We ran DFT-r2SCAN on Pb₄O₇Br in P1 (pair in the middle configuration) and found that its shortest Br–Br distance is 3.325 angstrom.
When W3As5Br in C2/m (close pair) is calculated with DFT-r2SCAN, the shortest Br–Br distance is 2.786 angstrom.